1. GaBP2 (space group P-6m2, hexagonal): LDA conduction-band effective mass 0.29 m0
2. CdHgZn3S5 (space group R3m, rhombohedral), (0001) in-plane biaxial strain of +0.8%: WC conduction-band effective mass 0.12 m0
3. silicon dioxide (SiO2) (space group C2/c, monoclinic), (001)-plane biaxial strain: -2.25%, cell clamped out of plane: PBEsol conduction-band effective mass 0.76 m0; vs measured: SiO2 (amorphous): electron mass 0.5 m_e (film, tunnelling effective mass, thermally grown thin oxide, Fowler-Nordheim tunnelling)
4. CuGaSiO4 (space group Cc, monoclinic): r2SCAN+D4 conduction-band effective mass 1.05 m0
5. MgHgZnTe3 (space group Cm), on the lattice of CdHgZnTe3: PBEsol conduction-band effective mass 0.07 m0
6. Li8PbO6 (space group R-3), +2.25% shear strain between [1-100] and [0001]: GLLB-SC conduction-band effective mass 0.84 m0
7. LiBiTi2O6 (space group R3, rhombohedral), (0001) in-plane biaxial strain of +3%: PBE conduction-band effective mass 0.85 m0
8. CdZnSSe (space group P3m1), +3.6% uniaxial strain along [0001]: PBE+D3(BJ) conduction-band effective mass 0.09 m0
9. cubic hafnium dioxide, external pressure of 6 GPa: r²SCAN conduction-band effective mass 0.84 m0
10. Ga3AlP3As (space group Cm), -1.5% biaxial strain in the (010) plane: GLLB-SC conduction-band effective mass 0.39 m0
11. Ga4PAs3 (space group Amm2, orthorhombic): PBEsol+SOC conduction-band effective mass 0.05 m0; vs measured: GaP0.25As0.75 (alloy, F-43m): electron mass 0.15 m_e (5.7e+18 carriers per cm³, 300 K, n-type, reflectivity and Faraday rotation)
12. Mg3STe2 (space group P3m1, trigonal): LDA+SOC conduction-band effective mass 0.20 m0
13. aluminium niobate (AlNbO4) (space group Cmmm, orthorhombic): PBE conduction-band effective mass 0.85 m0
14. Ge2ZrHfO6 (space group P4/mmm, tetragonal): PBE (remark: doubtful) conduction-band effective mass 0.29 m0
15. YScAlN3 (space group P3m1, trigonal): PBE conduction-band effective mass 0.29 m0
16. In2GaAlO6 (space group P-6m2, hexagonal): rSCAN conduction-band effective mass 0.26 m0
17. NaLi3C2O6 (space group C2/m, monoclinic): PBE+D3 conduction-band effective mass 0.77 m0
18. HgBiO2 (space group C2/m): PBE+D3(BJ) conduction-band effective mass 0.28 m0
19. ScInTiSiO7 (space group P1, triclinic), in the ScInGeSiO7 lattice: PBEsol conduction-band effective mass 0.82 m0
20. W2SeTe3 (space group P-3m1, trigonal): rev-vdW-DF2 (remark: doubtful) conduction-band effective mass 0.54 m0
21. MgCd3SSe3 (space group R3m, rhombohedral), [1-100], [11-20] shear strain component = +3.6%: PBEsol conduction-band effective mass 0.10 m0
22. SnGeSi2O8 (space group C2, monoclinic): r²SCAN conduction-band effective mass 0.59 m0
23. Ga2TeSe (space group P-6m2, hexagonal), under uniaxial strain of -3% in the [1-100] direction: revPBE+D3(BJ) (remark: doubtful) conduction-band effective mass 0.08 m0
24. Sc2GaAlO6 (space group P-6m2, hexagonal): PBEsol conduction-band effective mass 0.58 m0
25. hafnium titanate (HfTiO4) (space group Pmn2_1, orthorhombic), uniaxial strain ∥ [010]: +3%, transverse dimensions constant: PBEsol conduction-band effective mass 1.04 m0
26. Pb3Zn3SSe5 (space group P3m1, trigonal): PBE (remark: doubtful: the gap is so narrow that the bands may be inverted) conduction-band effective mass 0.99 m0
27. Cd3HgSe2Te2 (space group Pmm2): PBE+D3 (remark: doubtful: the gap is so narrow that the bands may be inverted) conduction-band effective mass 0.03 m0
28. CdZn5S4Se2 (space group P3m1), +1.6% uniaxial strain along [1-100], other dimensions held: PBE conduction-band effective mass 0.13 m0
29. GeZrO4 (space group R-3m, rhombohedral), in the HfZrO4 lattice: PBE conduction-band effective mass 0.39 m0
30. K3TaNb2O9 (space group Cm): PBEsol conduction-band effective mass 0.51 m0
31. pyrite-type magnesium ditelluride, (111) in-plane biaxial strain of +1.5%: PBEsol conduction-band effective mass 0.44 m0
32. trigonal dilithium hexafluorozirconate, (0001)-plane biaxial strain: +1%, cell clamped out of plane: PBEsol (remark: doubtful) conduction-band effective mass 4.51 m0